Computed values

Crystal & Case & Theory & Remark & Result \\
\hline
W(NtBu)2(NMe2)2 adsorbed on Ge(100)-(2×1), with one H on each dimer atom & adsorbed as the whole molecule, 0.39 per square nanometre & RPBE-D3//r2SCAN+rVV10 & not checked against measurements & E$_{slab}$+ads − E$_{slab}$ − E$_{ads}$,free -0.69 eV \\
Ca/Nb co-substituted Pca2₁ ZrO$_2$ (Ca on 6.25% of cation sites, Nb on 12.5% of cation sites) & stress-free, Zr$_{26}$Nb$_4$Ca$_2$O$_{64}$ SQS supercell, one configuration & r2SCAN+rVV10 & - & effective coordination of O atoms 3.3; average bond distance of O to its bonded neighbors 2.128 Å \\